Within DD-RSH-CAM, a vacant arsenic site (Va(As)) in hexagonal SrCuAs in P63/mmc, hexagonal (remark: further charges may be stable) is found to have a transition level above valence band (+1/0) of 0.62 eV and a transition level below conduction band (+1/0) of 0.03 eV.

A substitutional germanium impurity at the yttrium site (Ge(Y)) in cubic Y2O3 (position 8a, x/a = 0, y/b = 0, z/c = 0) was studied in r2SCAN with HSE06 band edges, where its transition level above valence band (+1/-1) equals 3.61 eV.

Within HSE06 hybrid DFT, Be on B's site in LiGeBO4 in I-4 is found to have a transition level above valence band (0/-1) of 1.54 eV and a transition level below conduction band (0/-1) of 5.25 eV.

The strontium-yttrium pair (Sr(Hf)–Y(Hf)) in monoclinic HfZrO4 in Pc, monoclinic (chemically ordered alloy) was studied in r2SCAN meta-GGA, where its transition level above valence band (0/-1) equals 0.21 eV and its transition level above valence band (-1/-3) equals 0.64 eV.

Within HSE06 hybrid DFT, the aluminum-indium pair (Al(Sn)–In(Sn)) in tetragonal rutile SnO2 (remark: Al_Sn–In_Sn(+2) can rearrange into a lower defect; the host may rearrange around Al_Sn–In_Sn(+2); the host may rearrange around Al_Sn–In_Sn(+1)) is found to have a transition level above valence band (+2/+1) of 0.02 eV and a transition level below conduction band (+2/+1) of 2.82 eV.

A substitutional strontium impurity at the silver site (Sr(Ag)) in tetragonal Ag2CdSiTe4 in I-42m, tetragonal was studied in r2SCAN+rVV10 with HSE06 band edges, where its transition level above valence band (+1/0) equals 1.10 eV and its transition level below conduction band (+1/0) equals 0.01 eV.

The zinc-fluorine pair (Zn(Si)–F(i)) in diamond cubic Si in Fd-3m, cubic was studied in r2SCAN meta-GGA, where its transition level above valence band (+1/0) equals -0.10 eV and its transition level above valence band (0/-1) equals 0.24 eV.

A substitutional fluorine impurity at the oxygen site (F(O)) in triclinic C20H14O2 in P-1, triclinic was studied in DD-RSH-CAM (remark: further charges may be stable), where its transition level above valence band (+1/0) equals 2.06 eV and its transition level below conduction band (+1/0) equals 2.89 eV.